Simulation summary

r²SCAN predicts that La6Al2GeS14 [P3] has an average frequency weighted by the La partial VDOS of 107 cm-1, an average frequency weighted by the Al partial VDOS of 290 cm-1, an average frequency weighted by the Ge partial VDOS of 214 cm-1 and an average frequency weighted by the S partial VDOS of 230 cm-1. r2SCAN+rVV10 predicts that Zn2SiTe4 [I-42m] (absolute temperature 600 K) has a phonon thermal conductivity along the a axis of 2.2 W/(m·K), a κL,b of 2.2 W/(m·K) and a lattice thermal conductivity along [001] of 3.2 W/(m·K).